Calculated properties

Compound	Symmetry	Case	Functional	Remark	Result
the gas-phase dissociative electron attachment e⁻ + Mo(OH) → Mo⁻ + OH	-	-	CCSD(T)//ωB97X-D3(BJ)	not checked against measurements	thermodynamic threshold (T = 0 K) 2.88 eV
Si₂N₂O	Cmc2₁	complex of silicon-site phosphorus and a hydrogen interstitial defect, charge 0, C1 symmetry, local vibrational mode: the 4th highest of 4, mainly a stretch of N-P, in a phonon gap	r²SCAN	its lab check passed, but had no case like this	harmonic vibrational frequency 846 cm-1
amorphous Si4O5N2	-	one CO molecule, at one cell's bottleneck, in a ring of 7 Si, 3 N and 4 O atoms, centred 2.12 Å from the nearest atom of the undisturbed glass, closest contact C to O 2.42 Å, at the transition state	r2SCAN+rVV10	a learned potential made the glass; for the intact gas, which may also react with the glass	highest harmonic frequency of the guest (host atoms fixed) 2060 cm-1; 2nd highest harmonic vibrational wavenumber of the guest in the rigid glass 430 cm-1; 3rd highest harmonic frequency of the guest (host atoms fixed) 350 cm-1; 4th highest harmonic frequency of the guest (host atoms fixed) 260 cm-1; 5th highest harmonic frequency of the guest (host atoms fixed) 150 cm-1
MoF3 adsorbed on Si-terminated tetragonal MoSi2(112)	-	-	rev-vdW-DF2	this method missed its lab check on binding energies	harmonic-oscillator adsorption free energy at 10 Pa, 200 °C -2.08 eV; harmonic-oscillator adsorption free energy at 10 Pa, 300 °C -1.79 eV; harmonic-oscillator adsorption free energy at 10 Pa, 400 °C -1.50 eV